DFT results

Within r²SCAN-D4/SMD//B3LYP-D4, the In(OH)2(H2O)-OGa(OH)2(H2O) cluster (model of an In-, Ga-, Zn- or Sn-based oxide such as IGZO or ITO) undergoing In-O bond cleavage by HF in aqueous solution (with 3 extra explicit water molecules and 1 M etchant, route where the new group first attaches to the metal) (remark: this method missed its lab check; includes the metal's uptake of water; the metal may hold too few waters; forms with a further bridge, which can be much lower, were left out) is found to have a Gibbs energy of the product complex relative to the separated reactants (25 °C) of -70.5 kJ/mol.

Si–O bond cleavage in Si(OSiH3)(OH)2-OSiH3 (SiO2 cluster model) by HF with H3PO4 in aqueous solution (associative reaction path, 1 M etchant as a preformed complex, 3 added explicit waters) was studied in ωB97M-V/C-PCM//B3LYP-D4 (remark: this method missed its lab check), where its Gibbs energy of the product complex relative to the separated reactants (25 °C) equals 16.7 kJ/mol.